Calculated properties

crystal  case  functional  remark  result
the CsCl-type NiAl(110) / one sheet of graphene / CsCl-type NiAl(110) junction  listed from the bottom up, matched at 8:18:8 surface cells, strained by up to 1.4%, close-packed rows parallel, taking the sheet's zigzag rows  r2SCAN+rVV10  an idealized interface; a lower structure may exist  area-normalized net Bader charge of the bottom NiAl slab 0.2 e/nm²; net Bader charge per area of the graphene -0.3 e/nm²; net areal Bader charge of the upper NiAl layer 0.2 e/nm²
the CsCl-type NiAl(110) / 7 atomic planes of N-terminated rock-salt TaN(111) / CsCl-type NiAl(110) junction  listed from the bottom up, matched at 8:11:8 surface cells, strained by up to 2.4%, each crystal's close-packed rows turned from the last one's by 8° then 8°  DFT (r2SCAN)  an idealized interface; a lower structure may exist  area-normalized net Bader charge of the bottom NiAl slab 6.3 e/nm²; net Bader charge per unit area of the TaN -12.4 e/nm²; net areal Bader charge of the upper NiAl layer 6.1 e/nm²